Compound  Case  Functional  Remark  ⁷¹Ga quadrupole coupling C_Q (eQV_zz/h) [MHz]
low-density amorphous InGaZnO4 (5.53 g/cm³)  Ga atom (bonded to 4 O; 3.94 Å from the defect) at an O vacancy holding one H (charge +1; as H on metal; the missing O was bonded to 1 Ga and 3 Zn; nearest metals Ga at 1.9 Å, Zn at 2.1 Å, Zn at 2.7 Å, Zn at 3.3 Å and Zn at 3.4 Å)  HSE06 on r²SCAN geometries  such values missed their lab check; a learned potential made the glass  18.4